Simulation summary

We ran r2SCAN+D3(BJ) on ScSbSe3 in P21/m and found that its cell volume per atom is 26.2 Å^3/atom. When the MgNi4Ga3 (10-10) surface in No. 166 (4.7 Å thick layer) is calculated with HSE, the theoretical band gap is 0.00 eV. When a neutral Ti-on-Sn antisite in Ba2TiSnO6 in No. 225 (40-atom host supercell) is calculated with HSE, the theoretical largest spacing between adjacent energy levels near the Fermi level is 4.411 eV and the theoretical HOMO-LUMO gap is 4.411 eV. When a neutral In-on-Al antisite in InGaAlN3 in P63mc (48-atom cell, from the pure elements) is calculated with r²SCAN, the E_form is 2.98 eV. We ran HSE on the (001) surface of VNbO4 in I41/a (7.6 Å film) and found that its IP is 6.25 eV. When the (001) surface of ZrIr2 in I41/amd (12.3 Å film) is calculated with HSE (remark: doubtful: it includes the strain energy of another functional's geometry), the surface energy per unit area is 2.68 J/m^2. When the (100) surface of Fr2PtH2 in I4/mmm (8.8 Å film) is calculated with HSE (remark: doubtful: it includes the strain energy of another functional's geometry), the surface energy per unit area is 0.34 J/m^2. We ran r²SCAN on TiNi2Si6 in No. 12 and found that its cell volume per atom is 14.0 Å^3/atom.